Computed values

clean (110) facet of W, dicarbonyl(methylcyclopentadienyl)(nitrosyl)molybdenum adsorbed on a full inhibitor layer of (dimethylamino)trimethylsilane (bound by SiMe3(NMe2) → SiC5H14N* + ½ H2; 2.0 per nm²), less one molecule per cell,, supercell area of 1.48 nm² by rev-vdW-DF2//r2SCAN+rVV10 (remark: not checked against measurements) => molecular adsorption energy (negative if bound) -5.53 eV
methylated a-SiO₂ representing SiOCH, with surface densities of 2.8 nm⁻² for Si-CH₃ and 1.4 nm⁻² for OH, bis(ethylcyclopentadienyl)ruthenium adsorbed on a full inhibitor layer of 1,3-diisopropylimidazol-2-ylidene (bound by IiPr + H* → C9H17N2*; 0.7 per nm²), supercell area of 1.45 nm² by r2SCAN+rVV10 (remark: not checked against measurements; one patch of a glass that a learned potential made; the slab may have a lower form) => molecular adsorption energy (negative if bound) -0.85 eV
amorphous Si3N4 with 4.3 NH2 and 4.3 NH per nm², bis(2,4-dimethylpentadienyl)ruthenium adsorbed on a full inhibitor layer of acetic acid (bound by AcOH + NH2* → C2H3O2* + NH3; 4.3 per nm²), 1.16 nm² cell by rev-vdW-DF2//r2SCAN+rVV10 (remark: not checked against measurements; one patch of a glass that a learned potential made; the slab has a lower form) => molecular adsorption energy (negative if bound) -0.67 eV
amorphous Al₂O₃ surface with an OH density of 7.2 nm⁻², dicarbonyl(methylcyclopentadienyl)(nitrosyl)molybdenum adsorbed on a full inhibitor layer of acetylacetone (enol) (bound by Hacac + OH* → C5H7O2* + H2O; 3.6 per nm²), less one molecule per cell,, supercell area of 1.11 nm² by HSE06-D3(BJ)//r2SCAN+rVV10 (remark: not checked against measurements; one patch of a glass that a learned potential made; the slab has a lower form) => molecular adsorption energy (negative if bound) -0.67 eV
bare Ru(0001), tricarbonyl(trimethylenemethane)ruthenium adsorbed on a full inhibitor layer of N,N-dimethylaniline (bound by PhNMe2 → C8H10N* + ½ H2; 1.9 per nm²), less one molecule per cell,, 1.57 nm² cell by optB88-vdW//r2SCAN+rVV10 (remark: not checked against measurements) => molecular adsorption energy (negative if bound) -0.77 eV
amorphous HfO₂ surface with an OH density of 6.7 nm⁻², trichloro(propyl)silane adsorbed, supercell area of 1.19 nm² by optB88-vdW//r2SCAN+rVV10 (remark: not checked against measurements; includes a rearrangement of the surface; one patch of a glass that a learned potential made) => molecular adsorption energy (negative if bound) -0.93 eV
bare TiN(100) surface, MoOF4 adsorbed on a full inhibitor layer of butanethiol (bound by BuSH → C4H9S* + ½ H2; 5.6 per nm²), less one molecule per cell,, supercell area of 1.78 nm² by optB88-vdW//r2SCAN+rVV10 (remark: not checked against measurements; it binds more strongly between the inhibitors; the adsorbed precursor is ionized, so this holds only at about one per cell; the reference layer relaxed to a lower form) => molecular adsorption energy (negative if bound) -0.88 eV
clean (110) facet of Mo, HfCl4 adsorbed on a full inhibitor layer of (dimethylamino)trimethylsilane (bound by SiMe3(NMe2) → SiC5H14N* + ½ H2; 2.0 per nm²), less one molecule per cell,, supercell area of 1.54 nm² by rev-vdW-DF2//r2SCAN+rVV10 (remark: not checked against measurements) => molecular adsorption energy (negative if bound) -3.08 eV